Computed values

monoclinic Sr<sub>2</sub>TeSeV<sub>4</sub>O<sub>16</sub> (C2/m) / DFT-PBEsol (remark: doubtful) / directionally averaged hole effective mass (harmonic mean): 2.909 mₑ
hexagonal BaTaAs<sub>2</sub> (P6<sub>3</sub>/mmc) / DFT (LDA) / density of states within about 0.2 eV of the Fermi energy: 0.517 states/eV per atom